Simulation summary

Al5InAs3P3 in P1 by MACE-MPA-0+D3(BJ) (machine-learned potential) => compression modulus 91 GPa
YTeF(100) surface in P4/nmm, tetragonal, 12.2 Å film by LAK (remark: doubtful: it includes the strain energy of another functional's geometry) => surface energy per unit area 0.48 J m⁻²